ωB97M-V//ωB97X-D3(BJ) run on insertion reaction Si(CH3)4 + SiCl2 → CH3Si(CH3)2SiCl2CH3 in the gas phase finished: enthalpy of reaction at 298 K = -142.4 kJ mol⁻¹, ΔGr at 1 bar and 100 °C = -86.1 kJ mol⁻¹, ΔGr at 1 bar and 200 °C = -70.1 kJ mol⁻¹, ΔGr at 1 bar and 300 °C = -54.1 kJ mol⁻¹, ΔGr at 1 bar and 400 °C = -38.1 kJ mol⁻¹
LAK on r²SCAN geometries run on In-Ga-Zn oxide (amorphous, 1:4:1 metal atomic ratio), O atom (bonded to 1 In, 1 Ga and 1 Zn; 3.38 Å from the defect) at an O vacancy with one H 2.6 Å away (charge -1; as H on metal; the missing O was bonded to 1 In and 2 Ga; the metals nearest to the vacant site are Ga at 1.4 Å, In at 1.9 Å, Ga at 2.1 Å, Zn at 3.1 Å and Ga at 3.4 Å) (remark: such values missed their lab check; a learned potential made the glass; metals trap two of the electrons, and in HSE06 such forms are almost never as stable as charge +1; the sign means little, as η is near 1) finished: nuclear quadrupole coupling constant C_Q of ¹⁷O = 4.92 MHz
ωB97M-V/SMD//B3LYP-D4 run on first intermediate in the aqueous cleavage of the Si-O bond of Si(OH)3-OH by acid hydrolysis with H3O⁺, 6 further explicit waters, etchant at 1 mol/L, associative path; at this point: adduct finished: Wiberg bond index (WBI) for the Si-O bond to the departing group = 0.44, partial charge on the central Si from IAO population analysis = 1.89 e, charge of the departing O atom in the intrinsic atomic orbital basis = -0.72 e
PBEsol on r²SCAN geometries run on CNTi2 (I41/amd), Sb substitutional on Ti (SbTi), alloy with an ordered atomic arrangement (remark: not checked against measurements) finished: dissolution energy of Sb with elemental bulk Sb and Ti as reference states = 7.31 eV
r²SCAN on HSE06 geometries run on 4H-SiC (P63mc), interstitial Mo, 4H polytype, charge +1, spin 1/2, about C3v symmetry, nucleus: Mo with 6 Si at 2.19 to 2.57 Å and 6 C at 2.19 to 2.31 Å, part of the defect and with the most spin (remark: transition-metal guests' couplings missed their lab check; the orbital term is left out, and may be large) finished: ⁹⁵Mo Fermi contact coupling = 63.4 MHz, anisotropic ⁹⁵Mo hyperfine constant b (A∥ = a + 2b) = -16.4 MHz
r²SCAN-D4//ωB97X-D3(BJ) run on gas-phase dissociative ionization e⁻ + WCl5(SMe) → WCl5 + SMe⁺ (rearranged) + 2 e⁻ (remark: not checked against measurements) finished: thermochemical reaction threshold ΔE(0 K) = 9.61 eV
rev-vdW-DF2 with HSE06 band edges run on Ge4S3Se (P-1), C substitutional on S (CS), ordered alloy phase, 2i site with 3 Ge in the first coordination shell, ⟨d⟩ = 2.43 Å, atoms exchanged with pure-element reservoirs (remark: not checked against measurements) finished: formation energy with the Fermi level at midgap = 3.31 eV, preferred defect charge q with the electron chemical potential at mid-gap = -2 e
DD-r²SCAN run on monoclinic HfO2 (P21/c), Cu-Sc pair (Cu(i)–Sc(Hf)), spin-polarized, total moment 0 μB at charge state +2 and 1 μB at charge state +1 (remark: the host also self-traps holes; such values missed their lab check) finished: vertical PL energy, valence band hole captured by the defect at q = +1 = 0.13 eV, vertical excitation energy from the VBM to the defect level, initial charge state +2 = 2.35 eV